Computed values

According to r2SCAN, Ca2GaN (Cmcm, orthorhombic) has a bulk modulus of 51 GPa.

At the r2SCAN level, Ni2IrCu2Zn2 (C2/m) shows a bulk modulus of 185 GPa.

According to r2SCAN, SmCrGe3 (P63/mmc) has a bulk modulus of 85 GPa.

According to r2SCAN, TiRhPdAl (I-4m2, tetragonal) has a bulk modulus of 194 GPa.

According to r²SCAN+rVV10, NbSe2Br2 (C2/m, monoclinic) has a bulk modulus of 27 GPa.

At the r2SCAN level, Sc4NiCu (F-43m, cubic) shows a bulk modulus of 81 GPa.

At the r2SCAN level, Gd4B4O11F2 (C2/c) shows a bulk modulus of 154 GPa.

According to r2SCAN, Pr3Ni4Ge4 (Immm, orthorhombic) has a bulk modulus of 109 GPa.

At the r2SCAN level, Mg3Pt2AuGa3 (P-62m, hexagonal) shows a bulk modulus of 96 GPa.

According to r2SCAN, AgBSe2 (Pna21) has a bulk modulus of 79 GPa.

According to r2SCAN, YPtIn2 (Cmcm) has a bulk modulus of 101 GPa.

According to r2SCAN, TaNb2Au2 (I4/mmm, tetragonal) has a bulk modulus of 194 GPa.

According to r2SCAN, BiZn2VO6 (P-1, triclinic) has a bulk modulus of 83 GPa.

According to r2SCAN, TaV2C2 (R-3m, rhombohedral) has a bulk modulus of 252 GPa.

At the r²SCAN+rVV10 level, NH4Be2(BO3)F2 (R3, rhombohedral) shows a bulk modulus of 59 GPa.

At the r²SCAN+rVV10 level, Rb4Al2S5 (Pna21, orthorhombic) shows a bulk modulus of 26 GPa.